Simulation summary

adsorbate-free Mo(110), F atom (in CF; bonded to C) of reacted CF2 (split into CF (on Mo) and F (on Mo)), coverage 0.89 per nm² by r²SCAN+rVV10 (remark: other products may be lower) => bond length F-C 1.36 Å, height above the adsorbate-free surface's top heavy atom 2.7 Å
thermal ALD of RhSi on Si-terminated MnP-type RhSi(011) (axes b < a < c) from Rh(Me-amd)(CO)2, then SiH4, then H2, doses: 10 Pa for 2 s then 100 Pa for 10 s then 100 Pa for 10 s, with 5 s purges, Me-amd: N,N'-dimethylacetamidinate by a mean-field microkinetic model on RPBE//rev-vdW-DF2 (worse than guessing on published processes) (remark: this model missed its lab check; growth from the precursor alone may be false; the precursor already loosens a ligand as it lands; the model has no sink for the precursor's carbon, so any that stays limits growth; no growth of RhSi, with solid Si3N4 favoured; that may be false, as this functional puts deposition too far uphill; not yet steady) => net Rh growth per cycle (100 °C) 0.068 atoms/nm², net Si growth per cycle (100 °C) 0.011 atoms/nm²
methylated amorphous SiO₂ with 2.8 × 10¹⁴ Si-CH₃/cm² and 1.4 × 10¹⁴ OH/cm² (SiOCH model), SiHCl3 adsorbed, 1.45 nm² cell by r²SCAN+rVV10 (remark: not checked against measurements; one patch of a glass that a learned potential made; the slab may have a lower form) => molecular adsorption energy (negative if bound) -0.50 eV
thermal atomic layer deposition of rhodium on Rh(111) by sequential exposure to Rh(EtCp)(CO)2, O₂ and H₂, doses: 10 Pa for 2 s then 100 Pa for 10 s then 100 Pa for 10 s, with 5 s purges by a mean-field microkinetic model on RPBE//rev-vdW-DF2 (worse than guessing on published processes) (remark: this model missed its lab check; the model has no sink for the precursor's carbon, so any that stays limits growth; unlimited, CVD-like growth from an endless supply of gas, with solid C favoured; may be a numerical spike) => net Rh growth per cycle (100 °C) 5.2 atoms/nm²
Ge–H bond scission in Ge(OH)₃-H by F⁻(aq), 3 further explicit waters, etchant at 1 mol/L, associative path by ωB97M-V/C-PCM//B3LYP-D4 (remark: this method missed its lab check; ωB97M-V's barriers for Ge and SiGe are far above those from measured etch rates) => Gibbs energy barrier at 25 °C (largest rise from the reactants or any minimum reached first) 130.8 kJ/mol, log10 of the Eyring rate per bond in s⁻¹ (25 °C, 1 mol/L of etchant) -10.1
a-In–Ga–Zn–O with cation ratio In:Ga:Zn = 1:3:6, Zn atom (bonded to 4 O; 3.77 Å from the defect) at an O vacancy holding two H (charge 0; as two H on metals; the missing O was bonded to 1 Ga and 3 Zn; nearest metals Ga at 1.9 Å, Zn at 2.0 Å, Zn at 2.0 Å, Zn at 2.3 Å and Ga at 3.4 Å) by DFT (r2SCAN) (remark: not checked against measurements; a learned potential made the glass; with the core hole its sign may differ) => initial-state Zn 1s binding-energy shift (relative to its element's mean in the defect-free film) -0.40 eV, initial-state Zn 1s binding-energy shift (relative to the same atom without the defect) 0.12 eV
substitutional Bi on the S site in freestanding 1T-SnS₂ monolayer by hybrid DFT (HSE06) (remark: such values missed their lab check) => transition level above valence band (+1/0) 1.66 eV, transition level below conduction band (+1/0) 0.86 eV, transition level relative to the vacuum level (+1/0) -5.78 eV, transition level above valence band (0/-1) 1.68 eV, transition level below conduction band (0/-1) 0.84 eV, transition level relative to the vacuum level (0/-1) -5.76 eV
the gas-phase dissociative ionization e⁻ + InCl3(OH2) → InCl2(OH2) + Cl⁺ + 2 e⁻ by PBE0-D3(BJ)//ωB97X-D3(BJ) (remark: not checked against measurements) => thermochemical threshold energy at 0 K 16.74 eV
InGaZnO₄ with an amorphous structure, In atom (bonded to 5 O; 3.13 Å from the defect) at an O vacancy holding one H (charge +1; as H on metal; the missing O was bonded to 3 In; nearest metals In at 2.0 Å, In at 2.1 Å, In at 2.3 Å, Zn at 3.1 Å and In at 3.1 Å) by LAK on r²SCAN geometries (remark: such values missed their lab check, which had only other elements; a learned potential made the glass) => quadrupole coupling C_Q of ¹¹⁵In 199 MHz
a-In–Ga–Zn–O with cation ratio In:Ga:Zn = 2:2:1, Ga atom (bonded to 4 O; 3.45 Å from the defect) at interstitial H (charge -1; as a hydroxyl; nearest metals In at 2.6 Å, In at 2.6 Å, In at 2.8 Å, Zn at 3.1 Å and In at 3.2 Å) by DFT (r2SCAN) (remark: not checked against measurements; a learned potential made the glass; metals trap two of the electrons, and in HSE06 such forms are almost never as stable as charge +1; includes a lasting rearrangement of the glass; without the cell's charged background, about 0.2 eV higher per unit of positive charge; with the core hole its sign may differ) => initial-state Ga 1s binding-energy shift (relative to its element's mean in the defect-free film) -0.17 eV, initial-state Ga 1s binding-energy shift (relative to the same atom without the defect) -0.14 eV
a-In–Ga–Zn–O with cation ratio In:Ga:Zn = 2:1:3, Zn atom (bonded to 4 O and 1 H; to 4 O without the defect; 1.86 Å from the defect) at interstitial H (charge -1; as H on metal; nearest metals Zn at 1.6 Å, Zn at 1.9 Å, Zn at 2.8 Å, Zn at 3.0 Å and In at 3.1 Å) by DFT (r2SCAN) (remark: such values missed their lab check; a learned potential made the glass; the structure isn't a minimum in HSE06; usually not the lowest form at this charge) => quadrupole coupling C_Q of ⁶⁷Zn -17.9 MHz, field-gradient asymmetry η 0.69
gaseous AsCl2(NHMe), name: dichloro(methylamino)arsine by ωB97M-V without VV10//ωB97X-D3(BJ) (remark: not checked against measurements) => mean static electronic polarizability 12.1 Å³
bilayer 3R-WSe₂ with stacking sequence AbA-BcB from bottom to top, at -1% biaxial strain, sites lettered from the bottom, anions in capitals by HSE06 on r²SCAN+rVV10 geometries (remark: not checked against measurements) => valence band maximum relative to the vacuum above (at K) -5.445 eV, share of the valence band maximum on layer 1 from the bottom 0.00 %, share of the valence band maximum on layer 2 from the bottom 100 %, conduction band minimum relative to the vacuum above (at 0.55 of the way from Γ to K) -3.488 eV, share of the conduction band minimum on layer 1 from the bottom 57 %, share of the conduction band minimum on layer 2 from the bottom 43 %
rhombohedral lanthanum aluminum oxide [R3̄c], nearest-neighbor V_O–V_O pair, in its lowest form at each charge by DD-r²SCAN (remark: rough, as the host's stress is far from linear; a doubtful electronic state; its two charges lie on unlike sites or axes; not checked against measurements) => pressure coefficient of the transition level's height above the valence band (+2/+1) -6 meV/GPa, pressure coefficient of the transition level's depth below the conduction band (+2/+1) -3 meV/GPa
P-substituted 2H-WS₂ (P63/mmc, 1.56% of S replaced, N_P = 5.7×10²⁰ cm⁻³), bulk layered crystal, periodic array of neutral dopants, at the undoped r2SCAN+rVV10 lattice, no spin-orbit coupling by r²SCAN on r²SCAN+rVV10 geometries (remark: the same calculation in HSE06 missed its lab check) => optical effective mass along c (undoped host with as many holes in rigid bands) 0.928 m_e, optical effective mass perpendicular to c (undoped host with as many holes in rigid bands) 0.704 m_e
gaseous Sb(NMe2)2⁻, anion of: bis(dimethylamido)antimony by ωB97M-V//ωB97X-D3(BJ) => ground-state spin multiplicity 1